Calculated properties

compound & symmetry & theory & magnetic moment per atom [μB/atom] \\
\hline
Sn3F8 & P21/c & r2SCAN+rVV10 & 0.00 \\
Mg1 Mn1 S1 Se1 & Pmm2 & r2SCAN & 0.00 \\
S2 Sn1 Sr1 & P3₁ & r2SCAN+rVV10 & 0.00 \\
Li2Ti8O17 & C2/m & r2SCAN+rVV10 & 0.00 \\
Ga5 Li7 Pd4 & P4̄3m & r2SCAN & 0.00 \\
Ga3 Sn1 Sr1 & I4mm & r2SCAN & 0.00 \\
Ba1 Li4 Zn4 & P3̄m1 & PBEsol & 0.00 \\
Sb2SeS2 & P21/m & PBEsol & 0.00 \\
Ag1 Lu1 S2 & R3m & r2SCAN+rVV10 & 0.00 \\
Hg2 Th1 & P6/mmm & r2SCAN & 0.00 \\
F5 Lu1 Mg1 & C2/c & r2SCAN & 0.00 \\
Au1 I4 O12 Rb1 & P1 & r2SCAN & 0.00 \\
K2TaO2(PO4) & Pnma & r2SCAN+rVV10 & 0.00 \\
RbBr₃ (rubidium tribromide) & Cmcm & r2SCAN+rVV10 & 0.00 \\
Al7 C7 Y3 & P3̄ & r2SCAN & 0.00 \\
Cs2Nb3TcO12 & P213 & r2SCAN & 0.00 \\